Calculated properties

* Co1 Ga1 Y1 (space group C2/m): r²SCAN with spin–orbit coupling orbital moments (spins along b, Y) -0.002 μB, orbital moments (spins along [0.44 0 1], Y) 0.003 μB, orbital moments (spins along [0.44 0 1], Co) 0.064 μB
* Al3 Mn1 Y2 (space group R-3m): r²SCAN with spin–orbit coupling orbital moments (spins along c, Y) -0.002 μB, orbital moments (spins along c, Mn) 0.003 μB, orbital moments (spins along a, Y) 0.000 μB, orbital moments (spins along a, Mn) 0.009 μB
* Fe1 Rh4 Sn1 Zn2 (space group P4/mmm): r²SCAN with spin–orbit coupling orbital moments (spins along c, Fe) 0.059 μB, orbital moments (spins along c, Rh) 0.014 μB, orbital moments (spins along a, Fe) 0.057 μB, orbital moments (spins along a, Rh) 0.014 μB
* FePO4·2H2O (space group P21/c): r²SCAN with spin–orbit coupling orbital moments (spins along [1 0 −0.06], Fe) 0.014 μB, orbital moments (spins along [1 0 0.93], Fe) 0.013 μB
* Au1 Mn1 Se2 (space group R-3m): r²SCAN with spin–orbit coupling orbital moments (spins along c, Se) 0.024 μB, orbital moments (spins along a, Mn) 0.011 μB
* C1 Cr2 Zn1 (space group P6<sub>3</sub>/mmc): r²SCAN with spin–orbit coupling orbital moments (spins along a, Cr) -0.013 μB, orbital moments (spins along c, Cr) -0.005 μB
* Cu1 Ni3 Pd1 (space group C2/m): r²SCAN with spin–orbit coupling orbital moments (spins along [−0.01 0 1], Pd) 0.016 μB, orbital moments (spins along b, Pd) 0.018 μB
* Co4 Mn1 Zn1 (space group C2/m): r²SCAN with spin–orbit coupling orbital moments (spins along b, Mn) 0.017 μB, orbital moments (spins along [0.11 0 1], Mn) 0.018 μB
* Cr1 O6 Sn1 Zr1 (space group P4<sub>2</sub>nm): r²SCAN with spin–orbit coupling orbital moments (spins along a, Cr) -0.030 μB
* Al2 Fe1 Mn1 (space group Pmm2): r²SCAN with spin–orbit coupling orbital moments (spins along a, Mn) 0.019 μB, orbital moments (spins along a, Fe) 0.054 μB, orbital moments (spins along b, Mn) 0.016 μB, orbital moments (spins along b, Fe) 0.053 μB
* Ta2FeGa3 (space group P63/mmc): r²SCAN with spin–orbit coupling orbital moments (spins along c, Ta) -0.015 μB, orbital moments (spins along a, Ta) -0.019 μB
* Co1 Ni2 (space group Pnma): r²SCAN with spin–orbit coupling orbital moments (spins along a, Co) 0.079 μB
* B4 Fe1 Zr1 (space group Cmmm): r²SCAN with spin–orbit coupling orbital moments (spins along c, Fe) 0.039 μB, orbital moments (spins along [1 −4 0], Fe) 0.027 μB
* Fe1 Ni7 Pd2 (space group P2/m): r²SCAN with spin–orbit coupling orbital moments (spins along [−0.39 0 1], Fe) 0.057 μB, orbital moments (spins along [−0.39 0 1], Pd) 0.028 μB, orbital moments (spins along [1 0 0.40], Fe) 0.050 μB, orbital moments (spins along [1 0 0.40], Pd) 0.024 μB
* Fe2 Ni3 Pt1 (space group C2/m): r²SCAN with spin–orbit coupling orbital moments (spins along b, Pt) 0.093 μB, orbital moments (spins along [0.31 0 1], Pt) 0.085 μB
* NbNi14Sn (space group P4/mmm): r²SCAN with spin–orbit coupling orbital moments (spins along a, Nb) -0.005 μB
* Cu6 Mn1 Pd1 (space group P-6m2): r²SCAN with spin–orbit coupling orbital moments (spins along c, Mn) 0.009 μB, orbital moments (spins along a, Mn) 0.010 μB
* K2 Mn1 S2 (space group Ibam): r²SCAN with spin–orbit coupling orbital moments (spins along b, Mn) 0.006 μB, orbital moments (spins along a, Mn) 0.006 μB
* As2 Fe4 Y1 (space group P4<sub>2</sub>/mnm): r²SCAN with spin–orbit coupling orbital moments (spins along c, Y) -0.017 μB, orbital moments (spins along c, Fe) 0.070 μB, orbital moments (spins along a, Y) -0.018 μB, orbital moments (spins along a, Fe) 0.074 μB
* Cr1 Mn6 P4 (space group P-6m2): r²SCAN with spin–orbit coupling orbital moments (spins along c, Cr) 0.001 μB, orbital moments (spins along a, Cr) -0.014 μB
* Fe1 Nb2 V1 (space group P4/mmm): r²SCAN with spin–orbit coupling orbital moments (spins along c, Fe) 0.034 μB, orbital moments (spins along a, Fe) 0.033 μB
* Cr1 Ga3 Ge2 Y3 (space group P-62m): r²SCAN with spin–orbit coupling orbital moments (spins along c, Y) -0.004 μB, orbital moments (spins along c, Cr) -0.016 μB, orbital moments (spins along a, Cr) -0.016 μB
* Cr1 Cu1 O12 V4 (space group C2): r²SCAN with spin–orbit coupling orbital moments (spins along [−0.13 0 1], Cu) 0.005 μB, orbital moments (spins along [−0.13 0 1], Cr) -0.028 μB
* As2 Ca1 Fe1 Ni1 (space group I-4m2): r²SCAN with spin–orbit coupling orbital moments (spins along c, Fe) 0.049 μB, orbital moments (spins along [110], Fe) 0.061 μB, orbital moments (spins along [110], Ni) -0.006 μB
* Co2 Si1 Y2 (space group C2/c): r²SCAN with spin–orbit coupling orbital moments (spins along [1 0 −1], Y) -0.003 μB, orbital moments (spins along [1 0 −1], Co) 0.051 μB, orbital moments (spins along [0.73 0 1], Y) -0.007 μB, orbital moments (spins along [0.73 0 1], Co) 0.053 μB
* Fe2 Pd5 Pt5 (space group C2/m): r²SCAN with spin–orbit coupling orbital moments (spins along [403], Fe) 0.077 μB, orbital moments (spins along [−0.12 0 1], Fe) 0.074 μB
* Te4 V1 Zr1 (space group P2/m): r²SCAN with spin–orbit coupling orbital moments (spins along [1 0 0.16], Zr) -0.001 μB, orbital moments (spins along [1 0 0.16], V) -0.022 μB, orbital moments (spins along b, Zr) 0.013 μB, orbital moments (spins along b, V) -0.001 μB
* Mn1 Pd1 Sc2 (space group P4/mmm): r²SCAN with spin–orbit coupling orbital moments (spins along c, Mn) 0.014 μB, orbital moments (spins along a, Mn) 0.012 μB
* Ag1 Cr1 Se2 (space group R-3m): r²SCAN with spin–orbit coupling orbital moments (spins along c, Cr) 0.000 μB, orbital moments (spins along c, Se) 0.005 μB, orbital moments (spins along a, Cr) -0.006 μB
* C1 Fe1 Y2 Zn1 (space group P4/mmm): r²SCAN with spin–orbit coupling orbital moments (spins along a, Fe) 0.028 μB
* Cl8 Mg3 Mn1 (space group R-3m): r²SCAN with spin–orbit coupling orbital moments (spins along [−0.62 0.62 1], Mn) 0.005 μB, orbital moments (spins along [110], Mn) 0.005 μB
* TiMn2Co5 (space group I4/mmm): r²SCAN with spin–orbit coupling orbital moments (spins along c, Ti) -0.017 μB, orbital moments (spins along c, Mn) 0.011 μB, orbital moments (spins along a, Mn) 0.015 μB